Computed values

Task: estimate the r²SCAN result for oxygen-deficient ferroelectric o-phase HfO2 (Pca2_1), uncompensated, O-site vacancy fraction 3.12% (Hf32O62 cell at zero stress, coherent polarization reversal via the tetragonal structure) (remark: the same calculation in r2SCAN+rVV10 missed its lab check; real films switch at far lower fields).
Answer: homogeneous-switching coercive field from the path's steepest slope, forward 18.7 MV/cm and homogeneous-switching coercive field from the path's steepest slope, backward 18.6 MV/cm

Task: estimate the PBEsol result for ZrO2 (polar orthorhombic, No. 29) doped with Nb on 12.5% of cation sites and N on 6.25% of anion sites (zero external stress, single Zr28Nb4O60N4 SQS cell, concerted ferroelectric switching by O migration across the cation layers via Pbcm) (remark: the same calculation in r2SCAN+rVV10 missed its lab check; real films switch at far lower fields).
Answer: homogeneous-switching coercive field from the path's steepest slope, forward 13.3 MV/cm and homogeneous-switching coercive field from the path's steepest slope, backward 13.4 MV/cm

Q: What does r²SCAN give for Hf0.5Zr0.5O2 (polar orthorhombic, Pca2_1) co-doped with Y on 6.25% and Ga on 6.25% of cation sites, with charge-compensating vacancies on 3.12% of the O sublattice (zero external stress, single Hf14Zr14Y2Ga2O62 SQS cell, concerted ferroelectric switching by O migration across the cation layers via Pbcm) (remark: the same calculation in r2SCAN+rVV10 missed its lab check; real films switch at far lower fields)?
A: The homogeneous-switching coercive field from the path's steepest slope, forward is 19.0 MV/cm and the homogeneous-switching coercive field from the path's steepest slope, backward is 11.2 MV/cm.

Q: What does PBEsol give for AlN (wurtzite), Gd content 41.7% of cation sites (zero stress, single Al28Gd20N48 SQS, homogeneous polarization switching via the nonpolar h-BN-like phase) (remark: the same calculation in r2SCAN+rVV10 missed its lab check; real films switch at far lower fields)?
A: The homogeneous-switching coercive field from the path's steepest slope, forward is 16.6 MV/cm and the homogeneous-switching coercive field from the path's steepest slope, backward is 19.5 MV/cm.